DFT results

β-Si3N4, complex formed by a Ti substitutional on Si and a C substitutional on Si (TiSi–CSi), charge -2, atom: N with 1 C at 1.41 Å, 1 Si at 1.69 Å and 1 Ti at 1.92 Å, 1.4 Å from the defect by r²SCAN ΔSCF (remark: such values missed their lab check; the ground state's spin is unsure) → core-level N 1s binding-energy shift (relative to the same site in the perfect crystal) -1.48 eV, core-level N 1s binding-energy shift (relative to the mean over N's sites in the perfect crystal) -1.38 eV, initial-state part of the N 1s shift (relative to the same site in the perfect crystal) -1.01 eV, final-state (screening) part of the N 1s shift (relative to the same site in the perfect crystal) -0.47 eV
2-atom Nb nucleus on a Rh(111) substrate, lowest-energy 2D structure, lying flat by PBEsol → shortest Nb-Nb distance within the cluster 3.19 Å, shortest distance to a surface Rh atom 2.29 Å, net Bader charge on the cluster 1.80 e, net Hirshfeld spin moment on the cluster 0.0 μB, adhesion energy against the free cluster frozen in this shape (positive if bound) 13.12 eV
monoclinic ZrO2 (space group P21/c), F on O's site next to interstitial F, charge +1, spin 1/2, on the O site with 3 Zr at a mean 2.09 Å, about C1 symmetry by r²SCAN on HSE06 geometries → net spin on all the F atoms 0.14 electrons, net spin on all the O atoms 0.90 electrons, net spin on all the Zr atoms -0.03 electrons
clean W(110), reaction ZnEt* → Zn* + Et* (further dissociation; following ZnEt2 → ZnEt* + Et*; the grafted Zn is bonded to three W of the surface), 1.13 nm² surface cell by RPBE//r²SCAN+rVV10 (remark: not checked against measurements; the saddle may be that of another motion) → activation barrier 0.73 eV, reverse barrier 0.26 eV
shorted capacitor of wurtzite Al0.67Sc0.33N (0001) on Pt(111) and under W-ended WN(0001), 8 cation planes thick, ordered alloy with zigzag chains of the rarer cation, fcc Pt and NiAs-type WN strained to fit the film, abrupt single-domain model, polarized toward the top interface by RPBE on r²SCAN+rVV10 geometries (remark: the same calculation in HSE06 missed its lab check) → electron barrier (interface that the polarization points away from) 1.60 eV, electron barrier (interface that the polarization points toward) 1.32 eV, hole barrier (interface that the polarization points away from) 1.29 eV, hole barrier (interface that the polarization points toward) 1.57 eV
the gas-phase ligand exchange SnCl2 + SiF4 → SnClF + SiClF3 by PBE0-D3(BJ)//ωB97X-D3(BJ) (remark: not checked against measurements) → transition-state enthalpy at 298 K (relative to the separated reactants, singlet path, step 1 of 2) 51.2 kJ/mol
HfB2 (space group P6/mmm, #191), diffusion of interstitial H, along [001], the slowest diffusion direction, tunneling neglected by RPBE + harmonic transition-state theory on rescaled r²SCAN geometries and vibrations (remark: not checked against measurements) → log10 of the diffusivity in m²/s (100 °C) -22.5, log10 of the diffusivity in m²/s (400 °C) -15.0, log10 of the diffusivity in m²/s (800 °C) -11.5, activation energy of diffusion (Arrhenius slope at 400 °C) 1.24 eV, log10 of the diffusion prefactor D0 in m²/s (400 °C) -5.7
shorted FeCAP made of (111)-oriented Pca21 ZrO2 and Ru(0001) electrodes, 6 cation planes thick, hcp Ru strained to fit the film, abrupt single-domain model, polarization counted from cubic fluorite, with 1 O added for each outermost cation at its top interface, polarized toward the top interface by TASK on r²SCAN+rVV10 geometries (remark: not checked against measurements) → shift of the top interface's electron barrier from the stoichiometric interface's 0.39 eV
formation of Pt(CH2)(CH3)(CO)2 and CH4 from Pt(CH3)2(CO)2 and CH3 via gas-phase abstraction by ωB97X-D3(BJ) → Hirshfeld charge on the Pt in the first product 0.25 e, C-H distance (new bond in the second product) 1.10 Å, C-H Mayer bond order (new bond in the second product) 1.00, Hirshfeld charge on the C in the second product -0.17 e
clean TiN(100) surface, one impact of a neutral 50 eV Ar atom, incident at 55° from the normal, on a line that passes 1.89 Å from N at the top and 1.72 Å from Ti 0.2 Å below the top, slab at 0 K, at the moment of the greatest force on the projectile by PBEsol on r²SCAN geometries (remark: not checked against measurements; one trajectory, not a mean) → potential energy (relative to the slab at rest and the projectile far away) 14.34 eV
NO/GaAs(110), clean surface, non-dissociative adsorption, θ = 0.74 nm⁻² by r²SCAN+rVV10 → shortest bond from adsorbate N to surface Ga 2.17 Å, largest change in N-O bond length on adsorption 0.008 Å
antipolar Pbca HfO2 with a cation-site Mg fraction of 3.12% and O-site vacancy fractions of 1.56% compensating plus 1.56% uncompensated, relaxed lattice parameters and positions (zero stress), one Hf31MgO62 SQS, no configurational averaging by LDA (remark: not checked against measurements) → energy relative to the polar Pca21 phase -13.9 meV per formula unit
AlN(10-10) with coadsorbed NH2 and H, one on each first-layer Al and N atom, respectively, Cl atom (in Cl3Si; bonded to Si; Cl-Si 2.21 Å) of the adsorbed product of the step N-H* + SiCl4 → N-SiCl3* + HCl, adsorbate coverage of 1.08 per nm² by HSE06 ΔSCF on r²SCAN+rVV10 geometries (remark: its lab check passed, but had no case like this; the product may have lower forms) → core-level Cl 2p3/2 binding energy (from the vacuum level of the adsorbate-free surface, calibrated to one measured line) 202.08 eV
aqueous conversion of [Zr(C3H7NO2)(OH)4(H2O)] (distorted octahedral, singlet, ligand bound by 1 carboxyl O, protonated at amine N) to [Zr(C3H6NO2)(OH)3(H2O)] (octahedral, singlet, ligand bound by 1 amine N and 1 carboxyl O), balanced by liquid water; ligand, in any protonation state: β-alaninate by r²SCAN-D4/SMD//B3LYP-D4 with no outer waters (remark: not checked against measurements) → standard Gibbs energy change at 25 °C -0.1 kJ/mol
added Sn atom in a-Ru46W28N26, seeded in the largest open-volume sites and relaxed, site-averaged by RPBE on r²SCAN geometries (remark: not checked against measurements; a learned potential made the glass) → solution energy (against bulk Sn) 0.68 eV
step O3* → O2* + O* on p-cymene-precovered Ru(10-15) (0.6 p-cymene/nm²), 1.69 nm² cell, cymene: p-cymene by RPBE//rev-vdW-DF2 (remark: the search may have missed a lower arrangement of the layer; no saddle, as the path falls straight to the products; a reactant or product has no intact minimum) → energy of the proposed path's top relative to the gas-phase reactant -2.78 eV
Si, complex formed by a substitutional Te atom and a substitutional Au atom (TeSi–AuSi), ground-state configuration in each charge state by HSE06 (remark: a charge isn't stable at this strain) → transition level above the valence band top at -2% biaxial strain in the (001) plane in the most favourable orientation (0/-1) 0.903 eV, transition level above the valence band top at +2% biaxial strain in the (001) plane in the most favourable orientation (0/-1) 0.845 eV
4H-SiC, complex formed by a vanadium substitutional on Si and a Mg substitutional on Si, 4H polytype, charge -2, spin 1/2, on the quasi-cubic site of Si and the quasi-cubic site of Si, about C1 symmetry, nucleus: V with 4 C at 1.85 to 2.01 Å, part of the defect and with the most spin by r²SCAN on HSE06 geometries → net spin on the atom (in its Voronoi cell) 0.996 electrons
amorphous In-Ga oxide (In:Ga = 1:5), O atom (bonded to 1 In and 2 Ga; 3.66 Å from the defect) at interstitial H (charge +1; as a hydroxyl; nearest metals Ga at 2.3 Å, Ga at 2.5 Å, Ga at 2.6 Å, Ga at 3.0 Å and Ga at 3.2 Å) by HSE06 on r²SCAN geometries (remark: such values missed their lab check; a learned potential made the glass) → quadrupole coupling C_Q of ¹⁷O 5.52 MHz
fluorine substituting for oxygen in amorphous indium gallium zinc oxide (In:Ga:Zn = 2:2:1), charge +1, F as fluoride, bonded to Zn (2.05 Å), Zn (2.12 Å), In (2.34 Å) by r2SCAN (remark: a learned potential made the glass) → highest harmonic wavenumber of the defect's atoms, with the host held 321 cm-1, Bader charge of that F -0.81 e
a regular Si-O bond near the interface of Si4O5N2 on Si(001), 1.3 Å into the Si from interface 2, total charge 0, reaction: Si-O + H2 → Si-H + H-O by RPBE + transition-state theory with a kT/h prefactor (remark: one path at one site in one model; not checked against measurements) → log10 of the zero-point-corrected forward rate per second (at 125 °C) -0.2, log10 of the zero-point-corrected forward rate per second (at 400 °C) 5.4, log10 of the zero-point-corrected reverse rate per second (at 125 °C) 2.3, log10 of the zero-point-corrected reverse rate per second (at 400 °C) 6.9
amorphous In-Ga-Zn-O (In:Ga:Zn = 2:1:2), O atom (bonded to 2 In and 1 Zn; 3.73 Å from the defect) at interstitial H (charge -1; as a hydroxyl; nearest metals In at 2.6 Å, Zn at 2.6 Å, Zn at 2.6 Å, In at 2.7 Å and In at 2.8 Å) by r2SCAN (remark: such values missed their lab check; a learned potential made the glass; it may ionize in a larger cell; metals trap two of the electrons, and in HSE06 such forms are almost never as stable as charge +1) → quadrupole coupling C_Q of ¹⁷O 3.09 MHz, field-gradient asymmetry η 0.26
a Si vacancy near the interface of HfO2/SiO2 on Si0.75Ge0.25(001) strained to Si, 7.3 Å into the Si0.75Ge0.25 from interface 4, the lower (001) face of Si0.75Ge0.25 against SiO2, at a site bonded to 1 Ge + 3 Si by HSE06 (remark: one site in one model; a nearby site is lower; a lower state of another sort isn't counted; includes a wider rearrangement of the stack; not converged with the cell's size; this method missed its lab check) → effective correlation energy U (charge -1) 0.25 eV
baddeleyite-type HfO2, complex formed by a W substitutional on Hf and a Sc substitutional on Hf (WHf–ScHf), charge -1, spin 1, about C1 symmetry, nucleus: O with 2 Hf at 2.04 to 2.10 Å and 1 W at 2.06 Å, 2.06 Å from the atom with the most spin by HSE06 → net p spin on the atom (in its PAW sphere) 0.024 electrons
SnO2 (space group P4_2/mnm, #136), rutile-type structure, uniaxial tension along [001], other stresses relaxed by r2SCAN (remark: past the first instability in r2SCAN) → transverse strain (perpendicular to the load and to [100], at 22.5% tensile strain) -6.3 %, transverse strain (perpendicular to the load and to [100], at 25% tensile strain) -6.7 %, transverse strain (perpendicular to the load and to [100], at 27.5% tensile strain) -7.2 %, transverse strain (perpendicular to the load and to [100], at 30% tensile strain) -7.6 %, transverse strain (perpendicular to the load and to [100], at 32.5% tensile strain) -8.0 %, transverse strain (perpendicular to the load and to [100], at 35% tensile strain) -8.3 %
α-Al2O3 (space group R-3c), interstitial Pt, charge +1, spin 1/2, about C1 symmetry, nucleus: O with 4 Al at 1.91 to 2.06 Å and 1 Pt at 2.23 Å, 2.23 Å from the atom with the most spin by PBEsol on HSE06 geometries → isotropic ¹⁷O hyperfine coupling a -62.6 MHz, axial ¹⁷O hyperfine coupling b (A∥ = a + 2b) -14.6 MHz, quadrupole coupling eQVzz/h of ¹⁷O 2.35 MHz, net spin on the atom (in its Voronoi cell) 0.093 electrons
InAl3As4 (space group P-43m), Zr on In's site, an ordered alloy by r²SCAN with HSE06 band edges + a polaron self-interaction correction (remark: less sure for a partly filled d or f shell; this method missed its lab check) → transition level above valence band (+1/0) 1.42 eV, transition level below conduction band (+1/0) 0.74 eV
adsorbed cyclic C(CHC)CHCHCHCH on the RuAl(110) surface exposing both Al and Ru by r²SCAN+rVV10//rev-vdW-DF2 (remark: the same calculation in rev-vdW-DF2 missed its lab check; the slab's lower magnetic state isn't used) → formation energy (against CH4(g) and H2(g)) 7.46 eV
ZnTe, P substitutional on Zn (PZn), 1×10²⁰ cm⁻³ of defects in the +1 charge state, neglecting phonon-carrier scattering by r²SCAN + T-matrix and Boltzmann transport (remark: this method missed its lab check on dopants that give free carriers; the defect's scattering is probably a little low) → lattice thermal conductivity at 300 K (with only the defect's force-constant change) 7.47 W/(m K)
amorphous In-Ga-Zn oxide (In:Ga:Zn = 10:1:1), Ga atom (with a share of the trapped electrons; neighbours O at 1.82, 1.85 and 1.88 Å; nearest metal In at 2.69 Å; 4.02 Å from the defect) at interstitial H (charge -1; as a hydroxyl; nearest metals In at 2.6 Å, In at 2.6 Å, In at 2.8 Å, In at 2.9 Å and Zn at 2.9 Å) by r2SCAN (remark: a learned potential made the glass; metals trap two of the electrons, and in HSE06 such forms are almost never as stable as charge +1; includes a lasting rearrangement of the glass) → gain of s electrons in the atom's sphere (relative to the same atom without the defect) 0.05
reaction Al(N(CH3)2)2(hfac)* → Al(N(CH3)2)2* + hfac* on Al/Cu-terminated η2-CuAl(001) (axes b < c < a), hfac: hexafluoroacetylacetonate by rev-vdW-DF2 (remark: this method puts whole depositions too far uphill) → reaction energy (each species adsorbed separately) 0.16 eV
InP, In-on-P antisite (InP), charge +2, spin 1, about C3v symmetry, nucleus: P with 4 In at 2.54 to 2.55 Å, 8.39 Å from the atom with the most spin, mean of 6 alike by HSE06 (remark: the ground state is unsure; the isotropic part lacks core polarization) → isotropic ³¹P hyperfine coupling a 9.39 MHz, axial ³¹P hyperfine coupling b (A∥ = a + 2b) 2.39 MHz